{"formula": "copper indium sulfide (CuInS2)", "sg": "I-42d, tetragonal", "case": "in the unit cell of CuInSe2", "xc": "DFT (r2SCAN)", "average nearest-neighbour interatomic distance [Å]": 2.485, "average of the 4 shortest interatomic distances from the S site [Å]": 2.518}
{"formula": "beta-Fe2PO5", "case": "uniaxial ε_[110] = +1%, ε⊥ = 0", "xc": "DFT (r2SCAN)", "average nearest-neighbour interatomic distance [Å]": 1.729, "minimum distance from Fe to its nearest neighbors [Å]": 2.059, "maximum first-shell Fe–neighbour separation r_max [Å]": 2.081}